First-principles data

Calculations on SnCaK4Se2Te2 (Pm, no. 6) with PET-OMat-S+D3(BJ) (machine-learned potential) (remark: without LO-TO splitting) yield a highest phonon wavenumber at q = 0 (without LO–TO splitting) of 258 cm^-1.

Calculations on Pb2Na2S3 (C2/m, no. 12) with DFT-LDA (remark: without LO-TO splitting) yield a highest phonon wavenumber at q = 0 (without LO–TO splitting) of 274 cm^-1.

With HSE06+BSE, we obtain for alpha-cristobalite SiO2 (P4_12_12, no. 92) a lowest direct exciton binding energy of 1.236 eV and a BSE refractive index at 589 nm of 1.540. When it is measured, the refractive index is 1.48 (α-cristobalite, at 589 nm, single value listed). When SiO2 (α-quartz, P3121) is measured, the exciton binding energy is 0.6 eV (single crystal, approximate, absorption edge minus first exciton peak).

With PET-MAD-S 1.6+D3(BJ) (machine-learned potential), we obtain for SnAuAs (R3m, no. 160) a single-crystal elastic constant C44 of 5.30 GPa and a VRH Poisson's ratio of 0.353.